DFT results

DFT-r2SCAN gives a Ga atom (bonded to 4 O at 1.83 to 1.87 Å) (the highest in coupling of 3 such) in amorphous oxide of Ga and Zn in the atomic ratio 5:1 (defect-free, quenched sample 4) (remark: such values missed their lab check; a learned potential made the glass) a gallium-71 quadrupolar coupling C_Q of 14.7 MHz and an asymmetry η_Q of the quadrupole coupling tensor of 0.13.

HSE06 on r²SCAN geometries predicts that a Ga atom (bonded to 5 O at 1.85 to 2.06 Å) in amorphous multicomponent oxide with In, Ga and Zn cations in a mole ratio of 1:4:1 (defect-free, quenched sample 8) (remark: such values missed their lab check; a learned potential made the glass) has a gallium-71 quadrupolar coupling C_Q of -21.2 MHz.

DFT-r2SCAN predicts that a Ga atom (bonded to 4 O; 2.75 Å from the defect) at interstitial H (charge +1; as a hydroxyl; nearest metals Ga at 2.4 Å, Zn at 2.6 Å, Zn at 2.6 Å, Ga at 2.8 Å and Zn at 3.1 Å) in amorphous multicomponent oxide with In, Ga and Zn cations in a mole ratio of 1:3:6 (remark: such values missed their lab check; a learned potential made the glass; the sign means little, as η is near 1) has a gallium-71 quadrupolar coupling C_Q of 18.8 MHz and an asymmetry η_Q of the quadrupole coupling tensor of 0.93.

HSE06 on r²SCAN geometries gives a Ga atom (bonded to 4 O; 3.90 Å from the defect) at an O vacancy holding two H (charge +2; as one H on metal and a hydroxyl; the missing O was bonded to 2 Ga and 2 Zn; nearest metals Ga at 1.9 Å, Zn at 1.9 Å, Ga at 2.4 Å, Zn at 2.5 Å and Zn at 3.3 Å) in amorphous oxide of Ga and Zn in the atomic ratio 2:1 (remark: such values missed their lab check; a learned potential made the glass) a gallium-71 quadrupolar coupling C_Q of 24.8 MHz.

DFT-r2SCAN gives a Ga atom (bonded to 4 O; 3.84 Å from the defect) at an O vacancy holding one H (charge +1; as H on metal; the missing O was bonded to 2 In and 1 Ga; nearest metals Ga at 1.9 Å, In at 2.3 Å, In at 2.3 Å, Zn at 3.0 Å and In at 3.7 Å) in amorphous multicomponent oxide with In, Ga and Zn cations in a mole ratio of 1:2:1 (remark: such values missed their lab check; a learned potential made the glass) a gallium-71 quadrupolar coupling C_Q of 11.5 MHz and an asymmetry η_Q of the quadrupole coupling tensor of 0.59.

LAK on r²SCAN geometries gives a Ga atom (bonded to 4 O; 3.79 Å from the defect) at an O vacancy with one H 4.0 Å away (charge -1; as H on metal; the missing O was bonded to 4 In; the metals nearest to the vacant site are In at 1.7 Å, In at 1.9 Å, In at 2.0 Å, Zn at 3.7 Å and Ga at 3.8 Å) in amorphous multicomponent oxide with In, Ga and Zn cations in a mole ratio of 4:1:1 (remark: such values missed their lab check; a learned potential made the glass; metals trap two of the electrons, and in HSE06 such forms are almost never as stable as charge +1) a gallium-71 quadrupolar coupling C_Q of 11.3 MHz.

DFT-r2SCAN predicts that a Ga atom (bonded to 5 O at 1.87 to 2.11 Å) in amorphous In-Ga-Zn oxide (In:Ga:Zn = 2:3:1) (defect-free, quenched sample 6) (remark: such values missed their lab check; a learned potential made the glass) has a gallium-71 quadrupolar coupling C_Q of -13.8 MHz and an asymmetry η_Q of the quadrupole coupling tensor of 0.69.

HSE06 on r²SCAN geometries predicts that a Ga atom (bonded to 4 O; 3.80 Å from the defect) at an O vacancy holding two H (charge 0; as two H on metals; the missing O was bonded to 3 Ga; nearest metals Ga at 1.6 Å, Ga at 2.0 Å, Ga at 2.1 Å, Ga at 3.0 Å and Ga at 3.6 Å) in amorphous Ga2O3 (remark: such values missed their lab check; a learned potential made the glass) has a gallium-71 quadrupolar coupling C_Q of 14.4 MHz.

DFT-r2SCAN gives a Ga atom (bonded to 4 O at 1.83 to 1.93 Å) in amorphous In-Ga-Zn oxide (In:Ga:Zn = 3:2:1) (defect-free, quenched sample 3) (remark: such values missed their lab check; a learned potential made the glass) a gallium-71 quadrupolar coupling C_Q of 21.2 MHz and an asymmetry η_Q of the quadrupole coupling tensor of 0.32.

DFT-r2SCAN gives a Ga atom (bonded to 4 O at 1.81 to 1.86 Å) in amorphous In-Ga-Zn oxide (In:Ga:Zn = 2:1:2) (defect-free, quenched sample 5) (remark: such values missed their lab check; a learned potential made the glass) a gallium-71 quadrupolar coupling C_Q of -11.3 MHz and an asymmetry η_Q of the quadrupole coupling tensor of 0.43.

LAK on r²SCAN geometries gives a Ga atom (bonded to 4 O; to 5 O without the defect; 2.40 Å from the defect) at an O vacancy (charge 0; the missing O was bonded to 3 Ga; nearest metals Ga at 1.6 Å, Ga at 1.7 Å, Ga at 2.4 Å, Zn at 3.0 Å and Zn at 3.4 Å) in amorphous oxide of Ga and Zn in the atomic ratio 1:1 (remark: such values missed their lab check; a learned potential made the glass) a gallium-71 quadrupolar coupling C_Q of 39.1 MHz.

HSE06 on r²SCAN geometries predicts that a Ga atom (bonded to 4 O at 1.84 to 1.88 Å) (the lower in coupling of 2 such) in amorphous oxide of In and Ga in the atomic ratio 1:5 (defect-free, quenched sample 6) (remark: such values missed their lab check; a learned potential made the glass) has a gallium-71 quadrupolar coupling C_Q of 9.7 MHz.